According to GGA-PBEsol, Si diffusion along the Σ19 (331)[1-10] symmetric tilt grain boundary in fcc Al (remark: the same calculation in r2SCAN missed its lab check) has an energy of the substitutional Si above the most stable state of Si there of 0.00 eV, an energy of the pair of substitutional Si and a vacancy on Al sites above the most stable state of Si there of 0.42 eV and an energy of the Si interstitial or interstitialcy above the most stable state of Si there of 0.10 eV.